Simulation summary

ωB97M-V without VV10//ωB97X-D3(BJ) gives gaseous RuOF3 (name: trifluorooxoruthenium) a magnitude of the dipole moment of 2.42 D. PBE0-D3(BJ) gives gaseous MgCl(OtBu) a magnitude of the dipole moment of 1.74 D, an E$_{HOMO}$ of -7.43 eV, a calculated HOMO–LUMO gap of 6.01 eV, a vibrational zero-point energy of 332.4 kJ/mol, an absolute entropy at 298 K (standard state) of 396 J/(mol K) and a wavenumber of the strongest IR-active mode in the harmonic approximation of 1276 cm⁻¹. PBE0-D3(BJ) predicts that gaseous ZnH(OEt) has a magnitude of the dipole moment of 1.18 D, an E$_{HOMO}$ of -7.25 eV, a calculated HOMO–LUMO gap of 6.89 eV, a vibrational zero-point energy of 199.9 kJ/mol, an absolute entropy at 298 K (standard state) of 330 J/(mol K) and a wavenumber of the strongest IR-active mode in the harmonic approximation of 1185 cm⁻¹. scalar-relativistic r2SCAN predicts that an isolated pair of neutral Zn and I atoms (lowest electronic state found, positive if the I end is positive) has a μ at 2.2 Å separation of -0.99 D and a μ at 2.4 Å separation of -1.76 D. ωB97M-V without VV10//ωB97X-D3(BJ) gives gaseous V(NH2) (name: amidovanadium) a magnitude of the dipole moment of 1.09 D. scalar-relativistic r2SCAN predicts that an isolated system of one neutral manganese atom and one neutral molybdenum atom (lowest electronic state found, positive if the Mo end is positive) has a μ at 1.2 Å separation of 0.61 D, a μ at 1.3 Å separation of 0.23 D, a μ at 1.4 Å separation of 0.33 D, a μ at 1.5 Å separation of 0.44 D, a μ at 1.6 Å separation of 0.51 D and a μ at 1.8 Å separation of 0.51 D. PBE0-D3(BJ) predicts that gaseous SiCpCl3 has a magnitude of the dipole moment of 1.75 D, an E$_{HOMO}$ of -6.88 eV, a calculated HOMO–LUMO gap of 5.72 eV, a vibrational zero-point energy of 235.1 kJ/mol, an absolute entropy at 298 K (standard state) of 411 J/(mol K) and a wavenumber of the strongest IR-active mode in the harmonic approximation of 600 cm⁻¹. scalar-relativistic r2SCAN predicts that an isolated system of one neutral antimony atom and one neutral mercury atom (lowest electronic state found, positive if the Hg end is positive) has a μ at 2.6 Å separation of -0.20 D, a μ at 2.8 Å separation of -0.08 D and a μ at 3 Å separation of -0.01 D. PBE0-D3(BJ) gives gaseous TaCl5(PH3) a magnitude of the dipole moment of 3.81 D, an E$_{HOMO}$ of -8.54 eV, a calculated HOMO–LUMO gap of 5.24 eV, a vibrational zero-point energy of 88.7 kJ/mol, an absolute entropy at 298 K (standard state) of 463 J/(mol K) and a wavenumber of the strongest IR-active mode in the harmonic approximation of 356 cm⁻¹. PBE0-D3(BJ) predicts that gaseous GaMe2(CH2Ph) has a magnitude of the dipole moment of 0.73 D, an E$_{HOMO}$ of -6.24 eV, a calculated HOMO–LUMO gap of 5.43 eV, a vibrational zero-point energy of 497.3 kJ/mol, an absolute entropy at 298 K (standard state) of 464 J/(mol K) and a wavenumber of the strongest IR-active mode in the harmonic approximation of 774 cm⁻¹. PBE0-D3(BJ) gives gaseous Ir(iPr-amd)(C2H4)2 (iPr-amd: N,N'-diisopropylacetamidinato) a magnitude of the dipole moment of 3.13 D, an E$_{HOMO}$ of -5.47 eV, a calculated HOMO–LUMO gap of 4.50 eV, a vibrational zero-point energy of 931.9 kJ/mol, an absolute entropy at 298 K (standard state) of 585 J/(mol K) and a wavenumber of the strongest IR-active mode in the harmonic approximation of 1570 cm⁻¹. scalar-relativistic r2SCAN gives an isolated system of one neutral beryllium atom and one neutral silicon atom (lowest electronic state found, positive if the Si end is positive) a μ at 0.05 Å separation of -0.45 D, a μ at 0.07 Å separation of -0.79 D, a μ at 0.1 Å separation of -1.20 D, a μ at 0.125 Å separation of -1.42 D, a μ at 0.15 Å separation of -1.52 D and a μ at 0.2 Å separation of -1.37 D. PBE0-D3(BJ) predicts that gaseous TaF3(OH)2 has a magnitude of the dipole moment of 1.85 D, an E$_{HOMO}$ of -10.32 eV, a calculated HOMO–LUMO gap of 8.40 eV, a vibrational zero-point energy of 86.8 kJ/mol, an absolute entropy at 298 K (standard state) of 380 J/(mol K) and a wavenumber of the strongest IR-active mode in the harmonic approximation of 3916 cm⁻¹. scalar-relativistic r2SCAN gives an isolated system of one neutral scandium atom and one neutral strontium atom (lowest electronic state found, positive if the Sr end is positive) a μ at 0.25 Å separation of 3.07 D, a μ at 0.3 Å separation of 1.71 D, a μ at 0.35 Å separation of 2.55 D, a μ at 0.4 Å separation of 2.00 D, a μ at 0.45 Å separation of 1.96 D and a μ at 0.5 Å separation of 2.01 D. ωB97M-V without VV10//ωB97X-D3(BJ) predicts that gaseous InO(OH) (name: hydroxooxoindium) has a magnitude of the dipole moment of 4.43 D. scalar-relativistic r2SCAN predicts that an isolated system of one neutral calcium atom and one neutral gold atom (lowest electronic state found, positive if the Au end is positive) has a μ at 2.2 Å separation of -1.13 D. PBE0-D3(BJ) predicts that gaseous Al(mmp)3 (mmp: 1-methoxy-2-methyl-2-propoxo) has a magnitude of the dipole moment of 2.15 D, an E$_{HOMO}$ of -6.68 eV, a calculated HOMO–LUMO gap of 6.43 eV, a vibrational zero-point energy of 1261.9 kJ/mol, an absolute entropy at 298 K (standard state) of 733 J/(mol K) and a wavenumber of the strongest IR-active mode in the harmonic approximation of 3044 cm⁻¹. PBE0-D3(BJ) gives gaseous [InH2(NEtMe)]2 a magnitude of the dipole moment of 0.33 D, an E$_{HOMO}$ of -6.80 eV, a calculated HOMO–LUMO gap of 6.45 eV, a vibrational zero-point energy of 648.3 kJ/mol, an absolute entropy at 298 K (standard state) of 539 J/(mol K) and a wavenumber of the strongest IR-active mode in the harmonic approximation of 1810 cm⁻¹. ωB97X-D3(BJ) gives gaseous WH(SiHCl2)(CO)5 a permanent electric dipole moment (μ) of 2.88 D. PBE0-D3(BJ) gives gaseous ReO3(NH2) a magnitude of the dipole moment of 4.23 D, an E$_{HOMO}$ of -9.00 eV, a calculated HOMO–LUMO gap of 6.15 eV, a vibrational zero-point energy of 92.0 kJ/mol, an absolute entropy at 298 K (standard state) of 339 J/(mol K) and a wavenumber of the strongest IR-active mode in the harmonic approximation of 1022 cm⁻¹. ωB97M-V without VV10//ωB97X-D3(BJ) predicts that gaseous BF2(OH2) (name: aquadifluoroboron) has a magnitude of the dipole moment of 4.25 D. rev-vdW-DF2 predicts that gaseous Hf(C12H26N2O2)(OiPr)2 (C12H26N2O2 has SMILES CN(CCN(C)CC(C)(C)[O-])CC(C)(C)[O-]) (from the crystal with space group P-1, 2 formula units per primitive cell, hypothetical packing copied from the Ti analogue) has a net dipole moment of 4.37 D, a mean distance between bonded hafnium and oxygen atoms of 1.996 Å and a mean distance between bonded hafnium and nitrogen atoms of 2.438 Å. rev-vdW-DF2 gives gaseous Ga2(NHtBu)2H4 (from the crystal with space group Pccn, 4 formula units per primitive cell) a net dipole moment of 0.00 D and a mean distance between bonded gallium and nitrogen atoms of 2.033 Å. PBE0-D3(BJ) predicts that gaseous MoO2(acac)2 (acac: acetylacetonato) has a magnitude of the dipole moment of 6.68 D, an E$_{HOMO}$ of -7.14 eV, a calculated HOMO–LUMO gap of 5.04 eV, a vibrational zero-point energy of 611.2 kJ/mol, an absolute entropy at 298 K (standard state) of 602 J/(mol K) and a wavenumber of the strongest IR-active mode in the harmonic approximation of 1581 cm⁻¹. ωB97X-D3(BJ) predicts that gaseous BH2OCH(CH3)2 has a permanent electric dipole moment (μ) of 1.92 D. ωB97M-V without VV10//ωB97X-D3(BJ) gives gaseous IrO2I (name: iododioxoiridium) a magnitude of the dipole moment of 0.51 D. ωB97M-V without VV10//ωB97X-D3(BJ) predicts that gaseous OsI4 (name: osmium tetraiodide) has a magnitude of the dipole moment of 0.00 D. PBE0-D3(BJ) predicts that gaseous RhCp(CO)(N2) has a magnitude of the dipole moment of 2.40 D, an E$_{HOMO}$ of -5.69 eV, a calculated HOMO–LUMO gap of 4.61 eV, a vibrational zero-point energy of 265.1 kJ/mol, an absolute entropy at 298 K (standard state) of 407 J/(mol K) and a wavenumber of the strongest IR-active mode in the harmonic approximation of 2095 cm⁻¹. scalar-relativistic r2SCAN predicts that an isolated system of one neutral chlorine atom and one neutral molybdenum atom (lowest electronic state found, positive if the Mo end is positive) has a μ at 2 Å separation of 2.44 D. rev-vdW-DF2 gives gaseous Al2C12H38N4, the dimer of Al(tmeda)H3 (from the crystal with space group P21/c, 4 formula units per primitive cell) a net dipole moment of 5.80 D and a harmonic frequency of the softest vibrational mode of 15 cm⁻¹. ωB97M-V without VV10//ωB97X-D3(BJ) predicts that gaseous Al(vinyl)2 (name: divinylaluminium) has a magnitude of the dipole moment of 0.20 D. ωB97X-D3(BJ) predicts that gaseous Ti(OOH)Br3 has a permanent electric dipole moment (μ) of 2.32 D.